Simulation summary

DFT-r2SCAN run on rutile vanadium dioxide, Bi_V defect, 1 in every 8 substituted finished: unit-cell parameter a = 4.599 angstrom, lattice parameter c = 2.966 angstrom, average distance from the dopant site to its 6 nearest neighbors = 2.232 angstrom, per-atom volume change ΔV/V0 = 7.116 %